Computed values

According to r2SCAN ΔSCF on r2SCAN+rVV10 geometries, a surface In atom (bonded to 4 O; 1.1 Å below the surface's top heavy atom) of clean amorphous InGaZnO4 (remark: its lab check passed, but had no case like this; one small patch, and a learned potential made the glass; its calibration, in a metal, may not carry over) has an In 3d5/2 binding energy (referenced to the vacuum level, calibrated to one measured line) of 450.23 eV.